Compound, Space group, Functional, DOS near E_F (about ±0.4 eV) [states/eV per atom]
intermetallic CaLaZn, Cm, DFT (LDA), 1.034